Simulation summary

Calculations on Hg2Ge2P3Bi (C2) with PET-MAD-S 1.6 (machine-learned potential) yield an enthalpy of formation of 0.10 eV atom⁻¹.